First-principles data

CuPdNiZn (F-43m); DFT-PBE; density: 9.419 g/cm³; mean distance to the nearest neighbour: 2.563 Å; lattice constant a: 5.919 Å; mean distance from the Zn site to its 8 nearest neighbours: 2.563 Å
MgCdCo2O4 (Pm); DFT (r2SCAN) (remark: not the ground state); formation energy: -1.56 eV per atom